Calculated properties

Hf6Sb2As (space group P-62m), (10-10) surface, 19.4 Å film / vdW-DF (remark: doubtful: it includes the strain energy of another functional's geometry) / γ_surf: 1.2 J/m²
TiTaW2 (space group F-43m) / GGA-PBEsol / lowest ω_opt(Γ) (< 0 if imaginary): 148.1 cm^-1
ordered Ge0.9Si0.1 (space group #8), germanium-site antimony (Sb_Ge) (site 4 of 9), substituted fraction x = 1/45 / vdW-DF2 / theoretical occupied-unoccupied gap: 0.000 eV
PdNiAuIn2 (space group P3m1), (11-20) surface, 6.5 Å film / GGA-PBEsol / γ_surf: 1.1 J/m²
Pt2Se4Te2V (space group #12), tellurium-site bismuth (Bi_Te), substituted fraction x = 1/6 / optB88-vdW / density of electronic states g(E) within roughly 0.4 eV on either side of the Fermi level: 0.487 states/eV per atom / spin polarization around the Fermi energy: 43.98 % / cell spin magnetic moment: 3.897 μB / maximum local spin moment: 1.756 μB
Ca2Nb2O7 (space group Fd-3m), Sc substituting for Nb, 1 in 8 / HSE / theoretical widest gap in the density of states around E_F: 3.258 eV / theoretical occupied-unoccupied gap: 0.773 eV / cell spin magnetic moment: 2 μB / maximum local spin moment: 0.462 μB; vs lab value: undoped Ca2Nb2O7 (phase not stated): band gap 4.3 eV (powder)
In2Te (indium telluride) (space group #12), (110) surface, film 8.2 angstroms in thickness / GGA-PBEsol / electron affinity (EA): 4.3 eV
Ti6CN2 (space group P42/mnm) / mBEEF (remark: doubtful: it includes the strain energy of another functional's geometry) / ΔE_f: -1.2 eV per atom
ordered Sc2Hf0.5Ti0.5O5 (space group #8), neutral antisite titanium on the scandium sublattice (Ti_Sc) (site 2 of 4), 48-atom cell, chemical potentials of the pure elements / MACE-MPA-0 (machine-learned potential) / energy of formation: 0.9 eV
Hf-Zr-Zn compound HfZr4Zn3 (space group #123), zirconium-site tantalum (Ta_Zr) (next to 4 Hf, 4 Zn and 4 Zr), substituted fraction x = 1/16 / HSE (remark: doubtful: the cell may not be fully relaxed) / density of electronic states g(E) within roughly 0.4 eV on either side of the Fermi level: 0.606 states/eV per atom
PtPd2Au (space group C2/m), (11-20) surface, 6.9 Å film / HSE / work function: 4.9 eV
PtTe2 (space group P-3m1), Sc substituting for Pt, 1 in 9 / PET-OMat-S (machine-learned potential) / energy of substitution: -0.4 eV
WCrO4 (tungsten chromium oxide) (space group #65) / PBEsol+SOC (remark: not the ground state) / magnetic moment per atom: 0.5 μB per atom
Sr2SnI6 (strontium tin iodide) (space group #12), two-dimensional crystal, 1-layer slab / optB86b-vdW / ionisation energy: 6.3 eV
Pb4S6SeSn3 (space group #8) / HSEsol+SOC / theoretical widest gap in the density of states around E_F: 0.312 eV / theoretical occupied-unoccupied gap: 0.312 eV
Ti2CSi (space group P63/mmc), Ga substituting for Si, 1 in 8 / r²SCAN / energy of substitution: 0.0 eV